In-Ga-Zn oxide (amorphous, 3:2:1 metal atomic ratio), O atom (bonded to 2 In and 1 Ga; 2.48 Å from the defect) at interstitial H (charge +1; as a hydroxyl; nearest metals Ga at 2.5 Å, In at 2.6 Å, In at 2.8 Å, In at 3.1 Å and In at 3.3 Å) | r²SCAN (remark: such values missed their lab check; a learned potential made the glass) | ¹⁷O quadrupolar coupling constant C_Q: 5.27 MHz | electric-field-gradient (EFG) asymmetry η: 0.02
amorphous In-Ga oxide (In:Ga = 2:1), O atom (bonded to 3 In and 1 Ga; to 2 In and 1 Ga without the defect; 2.55 Å from the defect) at interstitial H (charge -1; as H on metal; nearest metals In at 1.7 Å, Ga at 2.6 Å, In at 2.8 Å, In at 3.0 Å and In at 3.4 Å) | r²SCAN (remark: such values missed their lab check; a learned potential made the glass; usually not the lowest form at this charge; includes a lasting rearrangement of the glass) | ¹⁷O quadrupolar coupling constant C_Q: 4.55 MHz | electric-field-gradient (EFG) asymmetry η: 0.33
amorphous In-Ga-Zn oxide (In:Ga:Zn = 1:2:1), O atom (bonded to 2 In and 2 Ga at 1.94 to 2.11 Å), defect-free, quenched sample 8 | LAK on r2SCAN geometries (remark: such values missed their lab check; a learned potential made the glass) | ¹⁷O quadrupolar coupling constant C_Q: -1.30 MHz
amorphous InGaZnO4 (cooled at 3 K/ps), O atom (bonded to 1 In, 2 Ga and 1 Zn; 3.07 Å from the defect) at interstitial H (charge +1; as a hydroxyl; nearest metals Ga at 2.5 Å, In at 2.7 Å, Ga at 2.9 Å, In at 3.1 Å and Zn at 3.1 Å) | HSE06 on r2SCAN geometries (remark: such values missed their lab check; a learned potential made the glass) | ¹⁷O quadrupolar coupling constant C_Q: -2.81 MHz
amorphous In-Ga-Zn oxide (In:Ga:Zn = 1:3:2), O atom (bonded to 1 In, 1 Ga and 1 Zn at 1.86 to 2.08 Å), defect-free, quenched sample 6 | LAK on r2SCAN geometries (remark: such values missed their lab check; a learned potential made the glass) | ¹⁷O quadrupolar coupling constant C_Q: 6.16 MHz
non-crystalline In-Zn oxide of metal composition In:Zn = 1:3, O atom (bonded to 2 In and 2 Zn at 2.02 to 2.31 Å), pristine, quenched model 6 | r2SCAN with semicore states (remark: such values missed their lab check; a learned potential made the glass) | ¹⁷O quadrupolar coupling constant C_Q: 3.78 MHz
non-crystalline In-Ga oxide of metal composition In:Ga = 3:1, O atom (bonded to 3 In and 1 Ga; 2.41 Å from the defect) at an O vacancy (charge +2; the missing O was bonded to 3 In and 1 Ga; nearest metals Ga at 2.0 Å, In at 2.3 Å, In at 2.7 Å, In at 2.8 Å and In at 3.1 Å) | r²SCAN (remark: such values missed their lab check; a learned potential made the glass) | ¹⁷O quadrupolar coupling constant C_Q: 3.05 MHz | electric-field-gradient (EFG) asymmetry η: 0.70
amorphous In-Ga-Zn oxide (In:Ga:Zn = 2:1:3), O atom (bonded to 4 Zn; 2.65 Å from the defect) at an O vacancy holding one H (charge -1; as H on metal; the missing O was bonded to 2 In and 2 Zn; nearest metals Zn at 1.5 Å, In at 1.7 Å, Zn at 2.1 Å, In at 2.5 Å and In at 3.5 Å) | r²SCAN (remark: such values missed their lab check; a learned potential made the glass; it may ionize in a larger cell; metals trap two of the electrons, and in HSE06 such forms are almost never as stable as charge +1; the sign means little, as η is near 1) | ¹⁷O quadrupolar coupling constant C_Q: 1.24 MHz | electric-field-gradient (EFG) asymmetry η: 0.92
amorphous Ga-Zn oxide (Ga:Zn = 1:5), O atom (bonded to 1 Ga and 3 Zn; 3.01 Å from the defect) at an O vacancy with one H 2.3 Å away (charge -1; as H on metal; the missing O was bonded to 1 Ga and 3 Zn; the metals nearest to the vacant site are Zn at 1.3 Å, Ga at 1.5 Å, Zn at 2.0 Å, Zn at 2.4 Å and Zn at 3.5 Å) | r²SCAN (remark: such values missed their lab check; a learned potential made the glass; metals trap two of the electrons, and in HSE06 such forms are almost never as stable as charge +1) | ¹⁷O quadrupolar coupling constant C_Q: 2.45 MHz | electric-field-gradient (EFG) asymmetry η: 0.61
In-Ga-Zn oxide (amorphous, 1:3:6 metal atomic ratio), O atom (bonded to 1 In, 1 Ga and 2 Zn; 3.36 Å from the defect) at interstitial H (charge -1; as a hydroxyl; nearest metals Zn at 2.3 Å, Zn at 2.4 Å, Ga at 2.6 Å, Zn at 2.6 Å and In at 3.0 Å) | r²SCAN (remark: such values missed their lab check; a learned potential made the glass; metals trap two of the electrons, and in HSE06 such forms are almost never as stable as charge +1; includes a lasting rearrangement of the glass) | ¹⁷O quadrupolar coupling constant C_Q: 2.35 MHz | electric-field-gradient (EFG) asymmetry η: 0.47
non-crystalline In-Ga oxide of metal composition In:Ga = 1:5, O atom (bonded to 1 In and 2 Ga; to 3 Ga without the defect; 2.58 Å from the defect) at an O vacancy (charge +2; the missing O was bonded to 1 In and 2 Ga; nearest metals Ga at 2.1 Å, Ga at 2.4 Å, In at 2.5 Å, Ga at 3.6 Å and Ga at 3.6 Å) | LAK on r2SCAN geometries (remark: such values missed their lab check; a learned potential made the glass; includes a lasting rearrangement of the glass) | ¹⁷O quadrupolar coupling constant C_Q: -5.74 MHz
amorphous In-Zn oxide (In:Zn = 1:2), O atom (bonded to 2 In and 2 Zn at 2.04 to 2.19 Å), defect-free, quenched sample 4 | r2SCAN with semicore states (remark: such values missed their lab check; a learned potential made the glass) | ¹⁷O quadrupolar coupling constant C_Q: 3.19 MHz
In-Ga-Zn oxide (amorphous, 2:1:2 metal atomic ratio), O atom (bonded to 1 In, 1 Ga and 1 Zn; to 1 In, 1 Ga and 2 Zn without the defect; 2.70 Å from the defect) at an O vacancy (charge 0; the missing O was bonded to 1 In, 1 Ga and 1 Zn; nearest metals Ga at 1.7 Å, Zn at 1.8 Å, Zn at 2.6 Å, In at 2.9 Å and Ga at 3.7 Å) | HSE06 on r2SCAN geometries (remark: such values missed their lab check; a learned potential made the glass; the sign means little, as η is near 1) | ¹⁷O quadrupolar coupling constant C_Q: 4.91 MHz
non-crystalline Ga-Zn oxide of metal composition Ga:Zn = 1:2, O atom (bonded to 1 Ga and 2 Zn; 3.45 Å from the defect) at interstitial H (charge -1; as H on metal; nearest metals Zn at 1.6 Å, Zn at 1.7 Å, Zn at 2.0 Å, Zn at 2.7 Å and Zn at 3.4 Å) | LAK on r2SCAN geometries (remark: such values missed their lab check; a learned potential made the glass; usually not the lowest form at this charge) | ¹⁷O quadrupolar coupling constant C_Q: 4.17 MHz
In-Ga-Zn oxide (amorphous, 3:1:1 metal atomic ratio), O atom (bonded to 4 In at 2.12 to 2.26 Å), pristine, quenched model 7 | LAK on r2SCAN geometries (remark: such values missed their lab check; a learned potential made the glass) | ¹⁷O quadrupolar coupling constant C_Q: 2.58 MHz
non-crystalline In-Ga oxide of metal composition In:Ga = 1:2, O atom (bonded to 1 In and 3 Ga; to 1 In and 2 Ga without the defect; 2.34 Å from the defect) at an O vacancy (charge +2; the missing O was bonded to 3 Ga; nearest metals Ga at 2.0 Å, Ga at 2.1 Å, Ga at 2.2 Å, In at 3.2 Å and Ga at 3.7 Å) | LAK on r2SCAN geometries (remark: such values missed their lab check; a learned potential made the glass; includes a lasting rearrangement of the glass) | ¹⁷O quadrupolar coupling constant C_Q: 3.87 MHz
non-crystalline Ga-Zn oxide of metal composition Ga:Zn = 1:1, O atom (bonded to 2 Ga and 1 Zn; 2.82 Å from the defect) at an O vacancy holding one H (charge +1; as H on metal; the missing O was bonded to 1 Ga and 3 Zn; nearest metals Zn at 2.0 Å, Zn at 2.0 Å, Ga at 2.1 Å, Zn at 2.1 Å and Ga at 3.2 Å) | LAK on r2SCAN geometries (remark: such values missed their lab check; a learned potential made the glass) | ¹⁷O quadrupolar coupling constant C_Q: 5.10 MHz
non-crystalline Ga-Zn oxide of metal composition Ga:Zn = 2:1, O atom (bonded to 2 Ga and 1 Zn; 3.15 Å from the defect) at an O vacancy holding two H (charge +2; as one H on metal and a hydroxyl; the missing O was bonded to 2 Ga and 2 Zn; nearest metals Ga at 1.7 Å, Ga at 2.3 Å, Zn at 2.4 Å, Zn at 2.5 Å and Ga at 3.5 Å) | LAK on r2SCAN geometries (remark: such values missed their lab check; a learned potential made the glass) | ¹⁷O quadrupolar coupling constant C_Q: 4.47 MHz
amorphous In-Zn oxide (In:Zn = 5:1), O atom (bonded to 2 In and 2 Zn; 3.72 Å from the defect) at an O vacancy holding one H (charge -1; as H on metal; the missing O was bonded to 3 In; nearest metals In at 1.9 Å, In at 2.0 Å, In at 3.4 Å, In at 3.5 Å and Zn at 3.5 Å) | LAK on r2SCAN geometries (remark: such values missed their lab check; a learned potential made the glass; it may ionize in a larger cell; metals trap two of the electrons, and in HSE06 such forms are almost never as stable as charge +1) | ¹⁷O quadrupolar coupling constant C_Q: 3.42 MHz
In-Ga-Zn oxide (amorphous, 1:4:1 metal atomic ratio), O atom (bonded to 2 In and 1 Ga; 3.44 Å from the defect) at interstitial H (charge +1; as a hydroxyl; nearest metals Ga at 2.3 Å, In at 2.5 Å, In at 2.5 Å, Ga at 2.6 Å and Ga at 2.8 Å) | r²SCAN (remark: such values missed their lab check; a learned potential made the glass) | ¹⁷O quadrupolar coupling constant C_Q: 5.43 MHz | electric-field-gradient (EFG) asymmetry η: 0.59
non-crystalline Ga-Zn oxide of metal composition Ga:Zn = 5:1, O atom (bonded to 3 Ga at 1.87 to 1.90 Å), pristine, quenched model 4 | LAK on r2SCAN geometries (remark: such values missed their lab check; a learned potential made the glass) | ¹⁷O quadrupolar coupling constant C_Q: 5.90 MHz
amorphous In-Ga-Zn oxide (In:Ga:Zn = 1:1:4), O atom (bonded to 1 Ga and 2 Zn at 1.83 to 1.96 Å) (the higher in coupling of 2 such), defect-free, quenched sample 5 | LAK on r2SCAN geometries (remark: such values missed their lab check; a learned potential made the glass) | ¹⁷O quadrupolar coupling constant C_Q: 4.75 MHz
In-Ga-Zn oxide (amorphous, 2:1:1 metal atomic ratio), O atom (bonded to 2 In, 1 Ga and 1 Zn; 3.39 Å from the defect) at an O vacancy with one H 2.3 Å away (charge -1; as H on metal; the missing O was bonded to 1 In and 2 Ga; the metals nearest to the vacant site are Ga at 1.7 Å, In at 1.7 Å, Ga at 2.2 Å, Zn at 3.2 Å and In at 3.2 Å) | r²SCAN (remark: such values missed their lab check; a learned potential made the glass; it may ionize in a larger cell; metals trap two of the electrons, and in HSE06 such forms are almost never as stable as charge +1) | ¹⁷O quadrupolar coupling constant C_Q: -1.89 MHz | electric-field-gradient (EFG) asymmetry η: 0.57
non-crystalline In-Zn oxide of metal composition In:Zn = 1:5, O atom (bonded to 2 In and 3 Zn; to 2 In and 2 Zn without the defect; 3.20 Å from the defect) at an O vacancy (charge +2; the missing O was bonded to 2 In and 2 Zn; nearest metals Zn at 2.3 Å, Zn at 2.4 Å, In at 2.4 Å, In at 2.7 Å and Zn at 2.9 Å) | r²SCAN (remark: such values missed their lab check; a learned potential made the glass) | ¹⁷O quadrupolar coupling constant C_Q: -2.41 MHz | electric-field-gradient (EFG) asymmetry η: 0.43